compound & symmetry & system & theory & remark & substitution energy [eV] \\
\hline
hexagonal gallium(II) telluride & - & S substituting for Te (STe), substitution level 1/16 & r²SCAN+D3(BJ) & - & -0.50 \\
rhombohedral Bi$_{3}$SbSeTe$_{5}$ & R3m, #160 & S substituting for Se (SSe), substitution level 1/4 & r²SCAN+rVV10 & doubtful: it includes the strain energy of another functional's geometry & 0.04 \\
cubic CsB$_{3}$H$_{3}$ & Fm$\bar{3}$m, #225 & Al substituting for B (AlB), substitution level 1/24 & r2SCAN & - & 1.99 \\
hexagonal BiPO4 & P3121 & As substituting for P, 1 in 6 & SevenNet-l3i5 (machine-learned potential) & - & 3.98 \\
thortveitite-type scandium pyrogermanate & - & B substituting for Ge (BGe), substitution level 1/6 & LDA & doubtful: it includes the strain energy of another functional's geometry & 0.85 \\
monoclinic ordered GaTe$_{0.25}$S$_{0.75}$ & Cm, #8 & P substituting for S (PS) (site 1 of 3), substitution level 1/12 & LDA & doubtful: it includes the strain energy of another functional's geometry & 1.58 \\
chalcopyrite cadmium tin arsenide & - & Te substituting for Cd (TeCd), substitution level 1/8 & optB86b-vdW & doubtful: it includes the strain energy of another functional's geometry & 1.71 \\
monoclinic Ga$_{4}$NP$_{2}$As & Pm, #6 & S substituting for N (SN), substitution level 1/4 & PET-OMAD-S (machine-learned potential) & - & -1.31 \\
tetragonal LaCuIrGe$_{2}$ & I$\bar{4}$m2, #119 & Rh substituting for Ir (RhIr), substitution level 1/5 & vdW-DF-C09 & doubtful: it includes the strain energy of another functional's geometry & -0.41 \\
tetragonal CrFeNi$_{14}$ & P4/mmm, #123 & Au substituting for Ni (AuNi) (site 1 of 5), substitution level 1/28 & r2SCAN & - & 0.49 \\
Z phase (NbCrN) & - & Cu substituting for Cr (CuCr), substitution level 1/8 & HSE06 & - & 0.96 \\
orthorhombic Sr$_{2}$Zn$_{7}$Al & C222, #21 & Ca substituting for Sr (CaSr), substitution level 1/6 & PBEsol & - & -0.03 \\
monoclinic ordered Cd$_{0.5}$Zn$_{0.5}$O & Cm, #8 & Ga substituting for Cd (GaCd) (site 4 of 4), substitution level 1/8 & r2SCAN & - & -1.79 \\
stannite-type silver zinc tin sulfide & - & Nb substituting for Ag (NbAg), substitution level 1/10 & SCAN+rVV10 & doubtful: it includes the strain energy of another functional's geometry & 0.40 \\
trigonal LaZnIn & P31m, #157 & Al substituting for Zn (AlZn) (next to 3 In and 6 La), substitution level 1/9 & r²SCAN+D3(BJ)-ATM & - & -0.02 \\
tetragonal NbMo$_{7}$ & P4/mmm, #123 & Ta substituting for Nb (TaNb), substitution level 1/4 & PBEsol & - & -0.13 \\